When a (11-20)-oriented surface of RbLiTeCl<sub>6</sub> (space group P312, No. 149) (6.6 Å film) is calculated with DFT (r2SCAN), the conduction band minimum below the vacuum level is 4.98 eV.
We ran DFT-LDA on a (11-20)-oriented surface of Ca<sub>2</sub>BiSb (space group R3m, No. 160) (4.9 Å film) and found that its conduction band minimum below the vacuum level is 3.90 eV.
When a (11-20)-oriented surface of KScSeTe (space group R3m, No. 160) (8.2 Å film) is calculated with HLE17, the conduction band minimum below the vacuum level is 3.80 eV.
When the (010) surface of MgCd2SSe2 (space group Cmc21) (7.3 Å film) is calculated with PBEsol+D3, the conduction band minimum below the vacuum level is 4.14 eV.
We ran DFT-LDA on the (11-20) surface of Ge5SSe3Te (space group R3m) (5.9 Å film) and found that its conduction band minimum below the vacuum level is 4.50 eV.
When a (100)-oriented surface of Si<sub>2</sub>CGe (space group Fmm2, No. 42) (5.2 Å film) is calculated with DFT (PBEsol), the conduction band minimum below the vacuum level is 4.82 eV.
We ran WC on a (100)-oriented surface of InGa<sub>2</sub>P<sub>3</sub> (space group C2, No. 5) (17.7 Å film) and found that its conduction band minimum below the vacuum level is 3.97 eV.
We ran hybrid DFT (HSE06) on a (001)-oriented surface of NiGaO<sub>3</sub> (space group R-3, No. 148) (8.8 Å film) and found that its conduction band minimum below the vacuum level is 4.82 eV.
When the (100) surface of AgAlO2 (space group Pna21) (10.7 Å film) is calculated with HISS+SOC, the conduction band minimum below the vacuum level is 3.83 eV.
We ran hybrid DFT (HSE06) on the (110) surface of PbSn2S2Se (space group Cmc21) (5.7 Å film) and found that its conduction band minimum below the vacuum level is 2.94 eV.
We ran hybrid DFT (HSE06) on the (100) surface of ScCuOS (space group P4/nmm) (12.6 Å film) and found that its conduction band minimum below the vacuum level is 2.62 eV.
We ran r2SCAN+D3(BJ)-ATM on a (010)-oriented surface of MgZnS<sub>2</sub> (space group Pnma, No. 62) (5.5 Å film) and found that its conduction band minimum below the vacuum level is 3.28 eV.
We ran vdW-DF2 on a (11-20)-oriented surface of InAlPSb (space group P3m1, No. 156) (4.2 Å film) and found that its conduction band minimum below the vacuum level is 3.59 eV.
When a (100)-oriented surface of InGaSSe (space group Pmn2<sub>1</sub>, No. 31) (5.8 Å film) is calculated with HLE16, the conduction band minimum below the vacuum level is 5.59 eV.
We ran r2SCAN+SOC on Br substituting for Cl in a sheet of TaGaOCl4 (1 in 16) and found that its conduction band minimum below the vacuum level is 4.98 eV.
When a (100)-oriented surface of Sr<sub>2</sub>MnO<sub>3</sub>F (space group P4/nmm, No. 129) (5.7 Å film) is calculated with HSE12s (remark: not the ground state; doubtful), the conduction band minimum below the vacuum level is 2.36 eV.
When the (10-10) surface of Zn3S2Se (space group P31m) (5.8 Å film) is calculated with r2SCAN+SOC, the conduction band minimum below the vacuum level is 3.36 eV.
We ran DFT-LDA on a (100)-oriented surface of Cd<sub>4</sub>ZnS<sub>4</sub>Te (space group I-4m2, No. 119) (6.2 Å film) and found that its conduction band minimum below the vacuum level is 4.31 eV.
When a sheet of SiTe (space group Cmc21) (3 layers) is calculated with r2SCAN+D3(BJ), the conduction band minimum below the vacuum level is 3.91 eV.
When a (11-20)-oriented surface of Sr<sub>2</sub>CN<sub>2</sub>F<sub>2</sub> (space group P-3m1, No. 164) (8.0 Å film) is calculated with DFT (r2SCAN), the conduction band minimum below the vacuum level is 0.86 eV.
When a two-dimensional crystal of SnSSe (space group P6<sub>3</sub>mc, No. 186) (2 layers) is calculated with PBE0@PBE (remark: doubtful), the conduction band minimum below the vacuum level is 5.14 eV.
We ran hybrid DFT (HSE06) on the (010) surface of MgZn2O3 (space group Cc) (4.8 Å film) and found that its conduction band minimum below the vacuum level is 2.95 eV.
When a (010)-oriented surface of CdZn<sub>3</sub>Se<sub>2</sub>Te<sub>2</sub> (space group Cm, No. 8) (10.5 Å film) is calculated with r2SCAN+D3(BJ), the conduction band minimum below the vacuum level is 3.63 eV.
We ran HSE12 on a (100)-oriented surface of Mg<sub>2</sub>MnSe<sub>3</sub> (space group Imm2, No. 44) (4.2 Å film) (remark: not the ground state) and found that its conduction band minimum below the vacuum level is 3.02 eV.